Simulation summary

crystal & space group & method & result \\
\hline
monoclinic Pb$_{6}$S$_{5}$ & C2/m, No. 12 & r2SCAN+rVV10 & net moment 0.0 μB per atom \\
(103)-oriented orthorhombic Lu$_{3}$Sb$_{2}$Se surface & Immm, No. 71 & r²SCAN & work function 3.3 eV \\